With a collision-limit estimate on ωB97M(2)//PBE0-D3(BJ), we obtain for the gas-phase reaction CF3 → CF2 + F (remark: not checked against measurements) an upper bound on log10(k∞/s⁻¹) at 200 °C of -21.2, an upper bound on log10(k∞/s⁻¹) at 300 °C of -14.5 and an upper bound on log10(k∞/s⁻¹) at 400 °C of -9.9.
Calculations on the gas-phase reaction Ta(OH) → Ta + OH with a collision-limit estimate on ωB97M(2)//PBE0-D3(BJ) (remark: not checked against measurements; spin-orbit coupling is treated only roughly) yield an upper bound on log10(k∞/s⁻¹) at 200 °C of -34.9, an upper bound on log10(k∞/s⁻¹) at 300 °C of -26.0 and an upper bound on log10(k∞/s⁻¹) at 400 °C of -19.8.
With a collision-limit estimate on PBE0-D3(BJ), we obtain for the gas-phase reaction Sn(allyl)Me3 → SnMe3 + allyl (remark: not checked against measurements) an upper bound on log10(k∞/s⁻¹) at 200 °C of -5.6, an upper bound on log10(k∞/s⁻¹) at 300 °C of -1.4 and an upper bound on log10(k∞/s⁻¹) at 400 °C of 1.6.
With a collision-limit estimate on PBE0-D3(BJ), we obtain for the gas-phase reaction Co(acac)2 → Co(acac) + acac (acac: acetylacetonato) (remark: not checked against measurements) an upper bound on log10(k∞/s⁻¹) at 200 °C of -28.0, an upper bound on log10(k∞/s⁻¹) at 300 °C of -19.5 and an upper bound on log10(k∞/s⁻¹) at 400 °C of -13.5.
With a collision-limit estimate on CCSD(T)//PBE0-D3(BJ), we obtain for the gas-phase reaction WCl2 → WCl + Cl (remark: not checked against measurements; a ground state's spin is unsure) an upper bound on log10(k∞/s⁻¹) at 200 °C of -32.0, an upper bound on log10(k∞/s⁻¹) at 300 °C of -23.7 and an upper bound on log10(k∞/s⁻¹) at 400 °C of -17.8.
With a collision-limit estimate on r2SCAN-D4//PBE0-D3(BJ), we obtain for the gas-phase reaction AlMe3(NH2Me) → AlMe3 + MeNH2 (remark: not checked against measurements) an upper bound on log10(k∞/s⁻¹) at 200 °C of 5.9, an upper bound on log10(k∞/s⁻¹) at 300 °C of 8.0 and an upper bound on log10(k∞/s⁻¹) at 400 °C of 9.4.
With a collision-limit estimate on ωB97M(2)//PBE0-D3(BJ), we obtain for the gas-phase reaction SnMeCl3 → SnCl3 + Me (remark: not checked against measurements) an upper bound on log10(k∞/s⁻¹) at 200 °C of -14.1, an upper bound on log10(k∞/s⁻¹) at 300 °C of -8.5 and an upper bound on log10(k∞/s⁻¹) at 400 °C of -4.5.
Calculations on the gas-phase reaction [Zn(vinyl)Cl]2 → 2 Zn(vinyl)Cl with a collision-limit estimate on r2SCAN-D4//PBE0-D3(BJ) (remark: not checked against measurements) yield an upper bound on log10(k∞/s⁻¹) at 200 °C of 9.7, an upper bound on log10(k∞/s⁻¹) at 300 °C of 11.2 and an upper bound on log10(k∞/s⁻¹) at 400 °C of 12.3.
Calculations on the gas-phase reaction AsMe2(SH) → AsMe2 + SH with a collision-limit estimate on ωB97M-V//PBE0-D3(BJ) (remark: not checked against measurements) yield an upper bound on log10(k∞/s⁻¹) at 200 °C of -12.1, an upper bound on log10(k∞/s⁻¹) at 300 °C of -6.9 and an upper bound on log10(k∞/s⁻¹) at 400 °C of -3.3.
Calculations on the gas-phase reaction SiH3(OtBu) → SiH3 + OtBu with a collision-limit estimate on ωB97M-V//PBE0-D3(BJ) (remark: not checked against measurements) yield an upper bound on log10(k∞/s⁻¹) at 200 °C of -32.7, an upper bound on log10(k∞/s⁻¹) at 300 °C of -23.7 and an upper bound on log10(k∞/s⁻¹) at 400 °C of -17.5.
With a collision-limit estimate on CCSD(T)//PBE0-D3(BJ), we obtain for the gas-phase reaction MoOBr4 → MoBr4 + O (remark: not checked against measurements) an upper bound on log10(k∞/s⁻¹) at 200 °C of -32.2, an upper bound on log10(k∞/s⁻¹) at 300 °C of -23.7 and an upper bound on log10(k∞/s⁻¹) at 400 °C of -17.7.
With a collision-limit estimate on ωB97M(2)//PBE0-D3(BJ), we obtain for the gas-phase reaction Zr(NEt2)(OMe)3 → Zr(NEt2)(OMe)2 + OMe (remark: not checked against measurements) an upper bound on log10(k∞/s⁻¹) at 200 °C of -32.5, an upper bound on log10(k∞/s⁻¹) at 300 °C of -23.4 and an upper bound on log10(k∞/s⁻¹) at 400 °C of -17.0.
Calculations on the gas-phase reaction SnMe3(NiPr2) → SnMe3 + NiPr2 with a collision-limit estimate on ωB97M-V//PBE0-D3(BJ) (remark: not checked against measurements) yield an upper bound on log10(k∞/s⁻¹) at 200 °C of -9.0, an upper bound on log10(k∞/s⁻¹) at 300 °C of -4.0 and an upper bound on log10(k∞/s⁻¹) at 400 °C of -0.5.
Calculations on the gas-phase reaction GeH3(NEt2) → GeH3 + NEt2 with a collision-limit estimate on r2SCAN-D4//PBE0-D3(BJ) (remark: not checked against measurements) yield an upper bound on log10(k∞/s⁻¹) at 200 °C of -10.0, an upper bound on log10(k∞/s⁻¹) at 300 °C of -5.0 and an upper bound on log10(k∞/s⁻¹) at 400 °C of -1.5.
Calculations on the gas-phase reaction [CaF2]2 → 2 CaF2 with a collision-limit estimate on ωB97M-V//PBE0-D3(BJ) (remark: not checked against measurements) yield an upper bound on log10(k∞/s⁻¹) at 200 °C of -11.0, an upper bound on log10(k∞/s⁻¹) at 300 °C of -5.9 and an upper bound on log10(k∞/s⁻¹) at 400 °C of -2.3.
With a collision-limit estimate on ωB97M-V//PBE0-D3(BJ), we obtain for the gas-phase reaction WO2Br2 → WO2Br + Br (remark: not checked against measurements) an upper bound on log10(k∞/s⁻¹) at 200 °C of -22.7, an upper bound on log10(k∞/s⁻¹) at 300 °C of -15.7 and an upper bound on log10(k∞/s⁻¹) at 400 °C of -10.9.
Calculations on the gas-phase reaction Cr(CO)5(PF3) → Cr(CO)4(PF3) + CO with a collision-limit estimate on ωB97M(2)//PBE0-D3(BJ) (remark: not checked against measurements) yield an upper bound on log10(k∞/s⁻¹) at 200 °C of -3.6, an upper bound on log10(k∞/s⁻¹) at 300 °C of 0.2 and an upper bound on log10(k∞/s⁻¹) at 400 °C of 2.8.
Calculations on the gas-phase reaction BiH2(OSiMe3) → BiH2 + OSiMe3 with a collision-limit estimate on ωB97M(2)//PBE0-D3(BJ) (remark: not checked against measurements) yield an upper bound on log10(k∞/s⁻¹) at 200 °C of -15.0, an upper bound on log10(k∞/s⁻¹) at 300 °C of -9.2 and an upper bound on log10(k∞/s⁻¹) at 400 °C of -5.1.
Calculations on the gas-phase reaction WI6 → WI5 + I with a collision-limit estimate on PBE0-D3(BJ) (remark: not checked against measurements) yield an upper bound on log10(k∞/s⁻¹) at 200 °C of 11.0, an upper bound on log10(k∞/s⁻¹) at 300 °C of 12.3 and an upper bound on log10(k∞/s⁻¹) at 400 °C of 13.1.
Calculations on the gas-phase reaction Ti(MeCp)I3 → Ti(MeCp)I2 + I with a collision-limit estimate on ωB97M(2)//PBE0-D3(BJ) (remark: not checked against measurements) yield an upper bound on log10(k∞/s⁻¹) at 200 °C of -9.0, an upper bound on log10(k∞/s⁻¹) at 300 °C of -4.4 and an upper bound on log10(k∞/s⁻¹) at 400 °C of -1.1.
With a collision-limit estimate on r2SCAN-D4//PBE0-D3(BJ), we obtain for the gas-phase reaction SeCl(hmds) → SeCl + hmds (hmds: bis(trimethylsilyl)amido) (remark: not checked against measurements) an upper bound on log10(k∞/s⁻¹) at 200 °C of -9.2, an upper bound on log10(k∞/s⁻¹) at 300 °C of -4.2 and an upper bound on log10(k∞/s⁻¹) at 400 °C of -0.7.
Calculations on the gas-phase reaction TeH(iBu) → TeH + iBu with a collision-limit estimate on CCSD(T)//PBE0-D3(BJ) (remark: not checked against measurements; spin-orbit coupling is treated only roughly) yield an upper bound on log10(k∞/s⁻¹) at 200 °C of -6.2, an upper bound on log10(k∞/s⁻¹) at 300 °C of -2.0 and an upper bound on log10(k∞/s⁻¹) at 400 °C of 1.0.
With a collision-limit estimate on ωB97M-V//PBE0-D3(BJ), we obtain for the gas-phase reaction SiH3(NC4H8) → SiH3 + NC4H8 (NC4H8: pyrrolidino) (remark: not checked against measurements) an upper bound on log10(k∞/s⁻¹) at 200 °C of -22.4, an upper bound on log10(k∞/s⁻¹) at 300 °C of -15.2 and an upper bound on log10(k∞/s⁻¹) at 400 °C of -10.1.
With a collision-limit estimate on ωB97M(2)//PBE0-D3(BJ), we obtain for the gas-phase reaction WCl → W + Cl (remark: not checked against measurements; a ground state's spin is unsure) an upper bound on log10(k∞/s⁻¹) at 200 °C of -31.4, an upper bound on log10(k∞/s⁻¹) at 300 °C of -23.4 and an upper bound on log10(k∞/s⁻¹) at 400 °C of -17.8.